First-principles data

Task: estimate the r²SCAN on r²SCAN+rVV10 geometries result for a surface C atom (bonded to 3 Si, and to Zn of the adsorbate; level with the adsorbate-free surface's top heavy atom; one of 2 alike) beside reacted ZnEt2 (split into C2H5Zn (on C and Si) and C2H5 (on Si)) on bare (11-20) face of 4H-SiC (surface coverage 0.93 nm⁻²) (remark: other products may be lower).
Answer: net Bader charge of the carbon atom in the ground state -2.53 e, Bader atomic charge q(C) in the core-hole final state, hole charge counted -2.25 e and initial-state ΔBE(C 1s) range across like atoms (max − min) 0.09 eV

Q: What does r²SCAN+rVV10 give for the etch step (*N)2(*NH)Ti(NH2) + HF(g) → (*N)2(*NH)TiF + NH3(g) (HF replacing NH2; Ti in place of the reacting Si atom) on β-Si3N4(0001) with surface group densities of 6.0 nm⁻² for NH2 and 6.0 nm⁻² for NH (lateral cell size: 1.50 nm²) (remark: a proton is already shared or passed in the adsorbed state)?
A: The zero-point energy term in the adsorption energy of the pre-reaction complex is 0.15 eV.

Q: What does PBEsol on HSE06 geometries give for the (S(N)–Vac(N)) defect complex in zinc-blende BN (charge +1, spin 1/2, about Cs symmetry, nucleus: B with 3 N at 1.50 to 1.55 Å, with the most spin, mean of 2 alike) (remark: a lower, rearranged state exists)?
A: The isotropic component of the boron-11 hyperfine interaction is 86.1 MHz, the axial part b of the boron-11 hyperfine tensor (where A∥ = a + 2b) is 15.7 MHz, the boron-11 quadrupole coupling constant (QCC) is 1.58 MHz and the local spin population from Voronoi analysis is 0.224 electrons.

Q: What does r²SCAN+rVV10//rev-vdW-DF2 give for bond scission in adsorbed CH3CH(CH3)OH yielding CH3CH(CH3)O* + H* on the Si/Ti-terminated (131) plane of the C54 polymorph of TiSi2 (Miller indices for a < b < c) (remark: the same calculation in rev-vdW-DF2 missed its lab check)?
A: The forward activation barrier from the adsorbed reactant is 0.56 eV and the TS energy vs. gas-phase reactant is -1.04 eV.

Q: What does PBEsol (partly with r²SCAN force constants) + T-matrix give for a B(Hf) center in monoclinic HfO2 (+3 charge state, B relaxes to an interstitial-like position next to the vacated site) (remark: not checked against measurements; the defect's scattering is probably a little low; a charged defect's resonance can depend on the cell's size; the host's anharmonic force constants fit less well than usual)?
A: The first (lowest) phonon-scattering resonance frequency, from phase shifts, whether sharp or broad is 3.0 THz.

Q: What does r²SCAN+rVV10//rev-vdW-DF2 give for Al(CH3)2_ads + MoO2I2_ads → Al(CH3)2I_ads + MoO2I_ads over Mo(111) (remark: this method puts whole depositions too far uphill; a bond is so stretched that an adsorbate may be little more than its pieces; a pose with a barely broken bond is lower)?
A: The surface reaction energy ΔE, each adsorbate in its own cell is 0.37 eV.

Q: What does transition-state theory on HSE06-D3(BJ)//r²SCAN+rVV10 give for the reaction O-H* + AsCl3 → O-AsCl2* + HCl (first ligand exchange) on α-cristobalite SiO2(101) with a single-silanol surface concentration of 4.9 × 10¹⁴ cm⁻² (computational cell spanning 1.63 nm^2) (remark: r2SCAN+rVV10 missed its lab check on barriers)?
A: The log10(k/s⁻¹) from the adsorbed state at 300 °C is 3.2 and the log10(k/s⁻¹) from the adsorbed state at 400 °C is 4.4.

Q: What does DD-PBE0 on HSE06 geometries give for the (Mn(Ga)–Vac(Ga)) defect complex in hexagonal GaN (charge +2, spin 5/2, about Cs symmetry, nucleus: Ga with 4 N at 1.93 to 1.94 Å, 5.57 Å from the atom with the most spin, mean of 2 alike) (remark: a state with opposed spins is lower; the ground state is unsure)?
A: The ⁶⁹Ga quadrupole coupling constant is 11.7 MHz and the local spin population from Voronoi analysis is -0.004 electrons.

Task: estimate the RPBE//rev-vdW-DF2 result for atomic H adsorbed on Al/Ir-terminated IrAl(110) precovered with 15.6 Ir per nm² (1.02 nm² cell) (remark: the same calculation in rev-vdW-DF2 missed its lab check on clean surfaces).
Answer: ΔE_form, H2(g) reference -0.53 eV and coverage-induced change in adsorption energy from the clean surface (positive if weaker) -0.02 eV

Task: estimate the r²SCAN+rVV10 on rev-vdW-DF2 geometries result for an ordered monolayer of the amine C6H7N (R-NH2 → RNH2*, R = phenyl) on bare (0001)-oriented titanium surface (coverage 3.85 molecules nm⁻², 2 per surface cell) (remark: not checked against measurements; r2SCAN+rVV10's magnetism here may be an artefact).
Answer: substrate work function before coating 4.63 eV

Q: What does DFT-r2SCAN give for a Mo(Ni) center in Al3Ni2 in P-3m1, no. 164 (element-rich limits at μi = μi(pure element) or where a vacancy formation energy reaches zero, other compounds neglected) (remark: not checked against measurements)?
A: The solution energy of Mo under Ni-rich conditions, relative to bulk Mo is 3.34 eV and the solution energy of Mo under Al-rich conditions, relative to bulk Mo is 1.75 eV.

Task: estimate the DFT-r2SCAN result for an O-vacancy–2F complex near the interface of a HfO2 overlayer on GaN(0001) (interface 1 between GaN (Ga face, (0001)) and amorphous HfO2, 0.8 Å into the HfO2) (remark: one site in one model; includes a wider rearrangement of the stack; a lower structure may be missing; not checked against measurements).
Answer: final-minus-initial energy of the passivation reaction, exchanging atoms with molecular F2, at EF = Ev + Eg/2 of GaN -8.92 eV and passivation reaction energy (negative if exothermic) from 2 HF, releasing H2 (Fermi level at mid-gap of GaN) -3.29 eV